DFT results

Compound	Space group	Theory	Remark	Heat of formation [eV per atom]
ordered Cs0.5Rb0.5AuTeSe2	C2, #5	r²SCAN	-	-0.56
Ni4ZnSb	C2/m, #12	r²SCAN	-	-0.06
NiCuAl2	P-6m2	SOGGA11	-	-0.31
LaPdGe2Si	I4mm, #107	TM	-	-0.79
FrLuTe2	P63/mmc, #194	r2SCAN+D3(BJ)	-	-1.54
LuIn2S4	Imma, #74	PET-MAD-S 1.6 (machine-learned potential)	-	-1.24
CaYSeS	R3m, #160	BLYP	-	-2.04
PbZnSSe	P63mc, #186	PET-MAD-S 1.6 (machine-learned potential)	-	-0.64
La3CoAl3Si2	P-62m, #189	r²SCAN	-	-0.58
Zr3O	P6322, #182	SevenNet-0 (machine-learned potential)	-	-1.38
CuAl2AsSe2	I-4m2, #119	PBEsol	-	-0.53
Zr3TiC	Pm-3m, #221	r²SCAN	-	-0.30
AgAl3As2Se2	P-4m2	PBEsol	-	-0.49
Au3GaAlSb5	R3m, #160	AM05	doubtful: it includes the strain energy of another functional's geometry	0.08
NbTa5	Cmmm, #65	HSE06	-	-0.01
Cd2HgZn3O6	P3m1, #156	r²SCAN	-	-1.18